Calculated properties

Compound, Space group, System, Method, Remark, Result
aqueous cleavage of the Ti-N bond of Ti(OOH)(OH)2-NHTi(OH)3 (a cluster model of titanium nitride in peroxide) by HCl, -, "1 M pre-complexed etchant, +3 explicit H2O, new metal-ligand bond forms first", PBE0-D3(BJ)/SMD//B3LYP-D4, "this method missed its lab check; the change with temperature is unreliable; rough, as its top isn't a saddle; the metal has fewer neighbors than in many solids, so may react far more easily than its film; the metal may hold too few waters; ωB97M-V's barriers on metals are below measured ones; forms with a further bridge, which can be much lower, were left out", "log10 of the Eyring rate per bond in s⁻¹ (80 °C, 1 mol/L of preassociated etchant) 3.8"
diamond (C), -, "Na_C, charge 0, spin 3/2, about Td symmetry, nucleus: C with 3 C at 1.48 Å and 1 Na at 1.90 Å, with the most spin, mean of 4 alike", r2SCAN on HSE06 geometries, in a test radical the isotropic part was over 25% off the all-electron value, isotropic ¹³C hyperfine coupling a 37.6 MHz; axial ¹³C hyperfine coupling b (A∥ = a + 2b) 22.4 MHz
InGaZnO₄, "P2/m, No. 10", "Li_Zn–Zn_Ga center, Ga and Zn ordered in rows, charge -1, spin 1/2, about C1 symmetry, nucleus: O with 1 Li at 1.95 Å and 3 In at 2.12 to 2.14 Å, 2.81 Å from the atom with the most spin", r2SCAN on HSE06 geometries, -, quadrupole coupling eQVzz/h of ¹⁷O 2.75 MHz; net spin on the atom (in its Voronoi cell) 0.042 electrons
amorphous ternary oxide containing indium and gallium in a mole ratio of 2 to 1, -, "Ga atom (with a share of the trapped electrons; neighbours O at 1.88, 1.91, 1.95 and 2.11 Å; nearest metal Ga at 2.49 Å; 2.09 Å from the defect) at an O vacancy holding one H (charge -1; as H on metal; the missing O was bonded to 2 In and 2 Ga; nearest metals In at 1.9 Å, Ga at 2.1 Å, In at 2.2 Å, Ga at 2.3 Å and Ga at 3.4 Å)", HSE06 ΔSCF on r2SCAN geometries, "not checked against measurements; a learned potential made the glass; it may ionize in a larger cell; metals trap two of the electrons, and in HSE06 such forms are almost never as stable as charge +1; includes a lasting rearrangement of the glass; without the cell's charged background, about 0.2 eV higher per unit of positive charge", core-level Ga 2p binding-energy shift (relative to its element's mean in the defect-free film) -0.60 eV
individual manganese atom adsorbed on the (111) surface of silver under an equibiaxial compressive strain of 3%, -, -, r2SCAN+rVV10, -, distance to the nearest Ag atom (at its lowest site) 2.68 Å; height above the clean surface's outermost atom (at its lowest site) 2.10 Å; Bader charge (at its lowest site) 0.56 e; magnitude of its Hirshfeld spin moment (at its lowest site) 5.07 μB; energy in the hcp hollow less that in the fcc hollow 0.009 eV
ferroelectric orthorhombic HfO₂, -, "C_O, oxygen site having 3 hafnium neighbours, mean distance 2.10 Å, excess of spin-up over spin-down worth 1 μB at charge +1 and 0 μB at charge 0, charge +1 relaxed to a metastable form", HSE06, -, transition level above valence band (+1/0) 3.04 eV; transition level below conduction band (+1/0) 3.05 eV
ordered Mg₀.₁₂₅Zn₀.₈₇₅Se, "F4̄3m, No. 216", "Sb_Zn, ordered-alloy cell, site 4b, Se coordination number 4, mean interatomic distance to these Se atoms 2.47 Å", DD-RSH-CAM, -, emission width at 300 K (hole capture at charge 0) 0.42 eV
"HfCp(NMe2)3 adsorbed on GaN(0001), with NH2 on three in four of the top Ga atoms and NH3 on the rest", -, molecularly adsorbed at 0.95 per nm², rev-vdW-DF2//r2SCAN+rVV10, not checked against measurements; the slab has an unscreened polarization field, adsorption energy (negative if bound) -0.64 eV
Si₂H₆* → SiH₃SiH₂* + H* on the Si-terminated NbSi₂(101̄2) surface with 7.8 CH₃/nm² preadsorbed, -, A = 1.53 nm², r2SCAN+rVV10//rev-vdW-DF2, "the same calculation in rev-vdW-DF2 missed its lab check on clean surfaces' barriers; the surface itself rearranges; the layer rearranges into a higher form than its reference, and a lower one may exist; may include a further rebuilding of the surface; only an estimate, as no saddle converged; it binds differently on the clean surface", "energy of the transition state less that on the clean surface, both relative to the gas 0.80 eV"
Ti₂AlC, "P6₃/mmc, No. 194", Pt_Ti, r2SCAN, not checked against measurements, solution energy (against bulk Pt and bulk Ti) 1.75 eV
Ru, "P6₃/mmc, No. 194", "vacancy-mediated migration of Sc, replacing ruthenium, with a ruthenium-site vacancy as its partner", r2SCAN, -, Bader charge of Sc (in the lowest state) 1.51 e; magnetic moment of Sc (in the lowest state) 0 μB; relaxation volume (in the lowest state) 0.8 Å³; shortest Sc-Ru distance (in the lowest state) 2.62 Å
amorphous ternary oxide containing indium and gallium in a mole ratio of 1 to 2, -, "108 O atoms, defect-free, melt-quenched sample 7", r2SCAN, such values missed their lab check; a learned potential made the glass, mean size of the quadrupole coupling C_Q of ¹⁷O (over all) 4.53 MHz; mean size of the quadrupole coupling C_Q of ¹⁷O (over the 82 bonded to 3 metals) 4.99 MHz; mean size of the quadrupole coupling C_Q of ¹⁷O (over the 24 bonded to 4 metals) 2.86 MHz
bond-breaking step Rh(CH₂CHCH₂)₃* → Rh(CH₂CHCH₂)₂(CH₂CHCH)* + hydrogen adatom on rhodium (111) with a preadsorbed CO density of 7.6 nm⁻², -, A = 1.57 nm², rev-vdW-DF2, this method missed its lab check on clean surfaces' barriers; the clean surface's value is doubtful, "energy of the transition state less that on the clean surface, both relative to the gas -0.81 eV"
H/Si(111) at 1 ML on top Si sites with 7.8 H atoms per nm² swapped for F, -, "one impact of a neutral 50 eV Ar atom, normal incidence, impact parameter 1.72 Å to F (1.6 Å above the top) and 1.72 Å to Si (at the top), slab at 0 K, at the instant of peak force on the projectile", r2SCAN molecular dynamics, "the slab is thin for this impact; one trajectory, not a mean", "depth of the projectile (below the host's highest atom, negative above it) -0.35 Å"
amorphous In-Zn oxide (In:Zn = 1:3), -, "H atom (neighbours Zn at 1.62 Å (which has 3 O), Zn at 1.75 Å (3 O); nearest O at 2.51 and 2.81 Å) at an O vacancy with one H 3.2 Å away (charge -1; as H on metal; the missing O was bonded to 4 Zn; the metals nearest to the vacant site are Zn at 1.5 Å, Zn at 1.6 Å, Zn at 2.0 Å, Zn at 2.7 Å and Zn at 3.2 Å)", r2SCAN, "such values missed their lab check, which had only other elements; a learned potential made the glass; it may ionize in a larger cell; metals trap two of the electrons, and in HSE06 such forms are almost never as stable as charge +1", quadrupole coupling C_Q of ²H 0.051 MHz; field-gradient asymmetry η 0.61
wurtzite BeO, "P6₃mc, No. 186", "B_Be–V_O center, charge +1, atom: O with 1 B at 1.53 Å and 3 Be at 1.71 to 1.74 Å, 1.5 Å from the defect", r2SCAN, -, Bader charge of O (ground state) -1.70 e; change in the Bader charge of O (from the perfect crystal) 0.02 e
aqueous oxidation of the Si-Si bond of SiH(NH2)2-SiH3 (a cluster model of silicon-rich nitride) by H2O2, -, "stepwise oxidation mechanism, 3 additional explicit waters, etchant concentration 1 mol/L", r2SCAN-D4/SMD//B3LYP-D4, "this method missed its lab check; no saddle was found, so a constrained structure stands in for it", "Gibbs energy of the first transition state relative to the separated reactants (Si-O forms, 25 °C) 47.6 kJ/mol"
reaction Ni(tmeda)Cl2(g) + 3 SiH3N(CH3)2(g) → NiSi2(s) + tmeda(g) + 3 CH3NCH2(g) + SiCl2(g) + 6 H2(g), -, tmeda: tetramethylethylenediamine, ωB97M(2) with measured sublimation enthalpies and rev-vdW-DF2's formation energy of the solid, the same calculation in ωB97M-V missed its lab check, reaction enthalpy at 298 K 4.25 eV
"Mg- and Ta-codoped o-HfO₂ (Pca2₁), Mg at 3.12% and Ta at 6.25% of the cation sublattice", -, "no applied stress, one quasirandom Hf₂₉Ta₂MgO₆₄ supercell, single-domain homogeneous reversal by way of the T phase (P4_2/nmc)", r2SCAN+rVV10, this method missed its lab check; real films switch at far lower fields, intrinsic coercive field from the path's steepest slope (forward) 16.1 MV/cm; intrinsic coercive field from the path's steepest slope (backward) 18.4 MV/cm
organosilicate glass (SiCOH) with CH2 as a quarter of its bridges (modelled as Si32C16O48H32), -, "reaction Si-C + CH3OH → Si-OCH3 + H-C of one molecule with one Si-C bond, at one 1.85 Å bond picked as typical, with the attacked Si bonded to 2 O and 2 C, and the leaving C to 2 H and 2 Si at angles of 109°, 109° and 110° to the bond", r2SCAN+rVV10, the glass is a bond-switching model, zero-point correction to the energy of the molecule beside the bond before it reacts (relative to the free gas and the empty glass) 0.10 eV; zero-point correction to the transition-state energy (relative to the free gas and the empty glass) -0.04 eV; zero-point correction to the reaction energy (from the free gas and the empty glass) 0.11 eV
"two-layer ZrSSe on ZrSe₂ heterostructure in the AbC BaC stacking, with Se-Zr-S sequence from the bottom in the top layer", -, "anion positions in capital letters, lowest plane first, strained to remove the lattice mismatch", optB86b-vdW, not checked against measurements; sensitive to the choice of valence shells, energy relative to AbC AcB stacking 2.30 meV per unit cell; interlayer spacing between the facing atomic planes 3.078 Å
"elementary step CH₃CH(CH₃)NCCH₃* → CH₃CH(CH₃)NCCH₂* + H* on the Al/Cu-terminated η2-CuAl(001) surface, with cell axes ordered b < c < a", -, -, RPBE//rev-vdW-DF2, not checked against measurements, reaction energy (each species adsorbed separately) 0.33 eV
product complex of the gas-phase abstraction Ni(tmeda)Cl2 + NH2 → Ni(CH3N(CH3)CH2CHN(CH3)CH3)Cl2 + NH3, -, doublet; tmeda: tetramethylethylenediamine, PBE0-D3(BJ)//ωB97X-D3(BJ), not checked against measurements; spin-contaminated, enthalpy at 298 K relative to the separated reactants -133.3 kJ/mol
polar orthorhombic (Pca21) HfO2 with C on 1.56% of the anion sites and compensating vacancies on 1.56% of the O sites, -, "stress-free, Hf32CO62 cell, single domain, axis 1 the long one and 3 along the polarization as counted from fluorite", LDA, not checked against measurements, "piezoelectric constant d33 -1.8 pm/V; piezoelectric constant d31 -1.4 pm/V; piezoelectric constant d32 -1.5 pm/V; piezoelectric constant d15 -1.0 pm/V; piezoelectric constant d24 9.3 pm/V; piezoelectric constant d33,f of a clamped film (along c) -2.73 pm/V"
Be/Sn co-doped rocksalt AlN with 4.17% Be and 4.17% Sn on the cation sites, -, "zero external stress, random alloy modelled by one Al₄₄Be₂Sn₂N₄₈ SQS", r2SCAN+rVV10, -, effective coordination number of Al 5.9; mean bond length of Al 2.022 Å; effective coordination number of Sn 6.0; mean bond length of Sn 2.104 Å; effective coordination number of Be 3.1; mean bond length of Be 1.770 Å
"Sr-doped polar orthorhombic (Pca2_1) ZrO₂ with Sr on 3.12% of cation sites, compensating vacancies on 1.56% and uncompensated vacancies on 3.12% of the O sites", -, "zero external stress, random alloy modelled by one Zr₃₁SrO₆₁ SQS", LDA, not checked against measurements, mean static permittivity (at fixed strain) 26.2; mean optical permittivity 5.96; static permittivity along the long axis a (at fixed strain) 21.8; static permittivity along b (at fixed strain) 26.6; static permittivity along the polar axis c (at fixed strain) 30.2
In on As's site near the interface of HfO2 on In-terminated InAs(001), -, "1.1 Å into the InAs from interface 2, the lower cation-terminated (001) face of InAs against HfO2, at a site bonded to 4 In, Fermi level at the VBM of InAs, against tetragonal In and grey As", HISS, one site in one model; includes a wider rearrangement of the stack; not converged with the cell's size; a hybrid's energy for a metal is a doubtful reference; not checked against measurements, formation energy (charge +4) 0.17 eV; formation energy (charge +3) 1.17 eV; formation energy (charge +2) 1.23 eV
amorphous ternary oxide containing indium and gallium in a mole ratio of 1 to 5, -, "Ga atom (bonded to 5 O; 2.80 Å from the defect) at interstitial H (charge -1; as H on metal; nearest metals Ga at 1.5 Å, Ga at 2.7 Å, Ga at 2.8 Å, Ga at 2.9 Å and Ga at 3.1 Å)", LAK on r2SCAN geometries, "such values missed their lab check; a learned potential made the glass; usually not the lowest form at this charge; the sign means little, as η is near 1", quadrupole coupling C_Q of ⁷¹Ga -25.2 MHz
"threefold-coordinated Si atom with one dangling bond and three O neighbours, near the interface between SiO₂ and Si₀.₅Ge₀.₅(001) strained to the Si lattice", -, "3.6 Å into the amorphous SiO2 from interface 2, total charge 0, reaction: Si• + H2S → Si-SH + H", r2SCAN+rVV10, one path at one site in one model; an end point may not be fully relaxed; not checked against measurements, energy of the initial state relative to the neutral dangling bond alone and H2S in the gas -0.44 eV; energy of the transition state relative to the neutral dangling bond alone and H2S in the gas -0.29 eV; energy of the final state relative to the neutral dangling bond alone and H2S in the gas -0.33 eV
OsAl, Pm-3m, "free-standing 0.75 nm thick (100) film, 5 atomic layers, both faces Al-terminated, 300 K, current along [010]", RPBE on rescaled r2SCAN geometries, not checked against measurements, ballistic conductance per width 5.64 G₀/nm; ballistic conductance per cross-sectional area 0.576 ×10¹⁵ S/m²; ratio to the bulk's ballistic conductance per area 0.467; ratio to the bulk's conductivity (at the same constant relaxation time) 0.412
"silicon-doped Hf₀.₂₅Zr₀.₇₅O₂ in the polar Pca2_1 phase, Si on 3.12% of cation sites", -, "σ = 0, Zr₂₄Hf₇SiO₆₄ SQS (one configuration), monodomain, direction 1 = longest axis, direction 3 = +P defined from the fluorite structure", r2SCAN+rVV10, not checked against measurements, "piezoelectric constant d33 -2.8 pm/V; piezoelectric constant d31 -4.3 pm/V; piezoelectric constant d32 -3.2 pm/V; piezoelectric constant d15 -5.1 pm/V; piezoelectric constant d24 20.3 pm/V; piezoelectric constant d33,f of a clamped film (along c) -4.62 pm/V"
rutile O₂Sn, -, "Re-on-Sn substitution, M_tot = 1 μ_B at q = +2, M_tot = 2 μ_B at q = +1", DD-r2SCAN, -, mass-weighted displacement ΔQ between the charge states (+2/+1) 1.45 amu^½ Å; largest displacement of an atom between the charge states (+2/+1) 0.08 Å